Simulation summary

According to DFT-r2SCAN, interstitial carbon near the interface of nitridated SiO2 on 4H-polytype SiC(11-20) (interface 2, 0.9 Å deep in a-SiO2, charge +2 bonded to 1 N, charge -2 bonded to 1 H + 1 O + 2 Si) (remark: one site in one model; one charge is only metastable; includes a wider rearrangement of the stack; the defect moves or rebonds away from this site; the same calculation in HSE06 missed its lab check) has a transition level above valence band of 4H-SiC (-1/-2) of 3.21 eV.